Computed values

DFT-PBEsol run on BaMn2As2O [P4/mmm], neutral H interstitial, 24-atom cell finished: largest atomic shift in the host crystal = 0.103 Å
DFT-r2SCAN run on InAl5N5P [P3m1], neutral O interstitial, 48-atom cell finished: largest atomic shift in the host crystal = 0.598 Å
DFT-r2SCAN run on Ba2Pd3AgSb4 [P-4m2, #115], Ag_i[0], 30 atoms/cell finished: largest atomic shift in the host crystal = 0.442 Å
DFT-r2SCAN run on MgCuIn4 [I4/mcm], neutral Cu-on-In antisite, 24-atom cell finished: largest atomic shift in the host crystal = 1.335 Å
DFT-r2SCAN run on RhAgP2O8 [P-1], neutral P interstitial, 36-atom cell finished: largest atomic shift in the host crystal = 1.024 Å
DFT-r2SCAN run on Rb2PdF3Cl [Amm2, #38], Pd_i[0], 28 atoms/cell finished: largest atomic shift in the host crystal = 0.383 Å
DFT-r2SCAN run on B6P2AsSb3 [P3m1, #156], Sb_i[0], 48 atoms/cell finished: largest atomic shift in the host crystal = 1.053 Å
DFT-r2SCAN run on Ga3AlNP3 [P3m1, #156], Ga_i[0], 32 atoms/cell finished: largest atomic shift in the host crystal = 1.075 Å
DFT-r2SCAN run on Ba2Pt4Ga3Sn [P-4m2, #115], He_i[0], 30 atoms/cell finished: largest atomic shift in the host crystal = 0.117 Å
DFT-r2SCAN run on Y6GaAs2Se3 [C2/m], neutral C interstitial, 36-atom cell finished: largest atomic shift in the host crystal = 0.277 Å
DFT-PBEsol run on CrVP2O8F2 [P-1, #2], Va_O[0] (site 1 of 4), 28 atoms/cell finished: largest atomic shift in the host crystal = 1.047 Å
DFT-r2SCAN run on TaMo2 [P-3m1, #164], B_i[0], 36 atoms/cell finished: largest atomic shift in the host crystal = 0.455 Å
DFT-r2SCAN run on La2ZnIn [P4/mmm], neutral In vacancy, 32-atom cell finished: largest atomic shift in the host crystal = 0.055 Å
DFT-PBEsol run on Hg4S3Se [P3m1], neutral Hg interstitial, 48-atom cell finished: largest atomic shift in the host crystal = 0.246 Å
DFT-r2SCAN run on Hf8CN5 [Cm, #8], O_i[0], 28 atoms/cell finished: largest atomic shift in the host crystal = 0.071 Å
DFT-r2SCAN run on CoAl3 [P-1, #2], Co_Al[0] (site 1 of 7), 32 atoms/cell finished: largest atomic shift in the host crystal = 0.376 Å
DFT-r2SCAN run on Ba4PdZn3 [Pmm2, #25], Va_Pd[0], 32 atoms/cell finished: largest atomic shift in the host crystal = 0.181 Å
DFT-HSE06 run on Ca2BiTaO6 [R-3], neutral O interstitial, 30-atom cell (remark: doubtful: the cells may differ in a second way, such as a distortion that only some of them made, so their differences needn't come from the stated change) finished: largest atomic shift in the host crystal = 0.832 Å
DFT-r2SCAN run on nickel monoaluminide (NiAl) [I41/amd, #141], O_i[0], 36 atoms/cell finished: largest atomic shift in the host crystal = 0.413 Å
DFT-r2SCAN run on cubic potassium metatantalate, H_i[0], 40 atoms/cell finished: largest atomic shift in the host crystal = 0.157 Å
DFT-PBEsol run on Hf6MnAs2 [P31m, #157], Mn_Hf[0] (14-fold site), 27 atoms/cell finished: largest atomic shift in the host crystal = 0.288 Å
DFT-r2SCAN run on RhPt2 [I4/mmm, #139], H_i[0], 27 atoms/cell finished: largest atomic shift in the host crystal = 0.048 Å
DFT-r2SCAN run on BaAg12 [C2/m, #12], Ag_i[0], 26 atoms/cell finished: largest atomic shift in the host crystal = 1.613 Å
DFT-r2SCAN run on Hf12TiAl3 [P4/mmm, #123], Ar_i[0], 32 atoms/cell finished: largest atomic shift in the host crystal = 0.594 Å